IrCo6Ni [P-6m2], neutral Ir-on-Co antisite (site 2 of 2), 24-atom cell by PBEsol => average DOS within approximately ±0.4 eV of the Fermi level 1.100 states/eV per atom, spin polarization ratio near the Fermi energy -20.24 %, M_tot per cell 29.49 μB, max. atomic spin moment m_s 1.681 μB
YRuAl11 [P-1], neutral V_Al (next to 8 Al and 2 Ru), periodic cell with 26 atoms by mBEEF => average DOS within approximately ±0.4 eV of the Fermi level 0.374 states/eV per atom
Nb3V2N5 [P-6m2], O substituting for N (next to 3 Nb and 3 V), 1 in 20 by r2SCAN => average DOS within approximately ±0.4 eV of the Fermi level 0.137 states/eV per atom
MgCrO3 [R-3], Bi substituting for Cr, 1 in 8 by r²SCAN+rVV10 => average DOS within approximately ±0.4 eV of the Fermi level 0.240 states/eV per atom, spin polarization ratio near the Fermi energy 100 %, M_tot per cell 15 μB, max. atomic spin moment m_s 2.308 μB
Mg5LaY2 [I4/mmm], neutral Y vacancy, 40-atom cell by optB88-vdW (remark: doubtful: the average over energy may be far from the value at the Fermi level itself, and can even change the other way) => average DOS within approximately ±0.4 eV of the Fermi level 0.743 states/eV per atom
LaFe5Al7 [C2] by MVS => average DOS within approximately ±0.4 eV of the Fermi level 0.477 states/eV per atom, spin polarization ratio near the Fermi energy -40.12 %, max. atomic spin moment m_s 2.744 μB
Heusler ZrAu2In by HSE06 => average DOS within approximately ±0.4 eV of the Fermi level 0.274 states/eV per atom
LaY2In [I-4m2] by HSE06 => average DOS within approximately ±0.4 eV of the Fermi level 0.965 states/eV per atom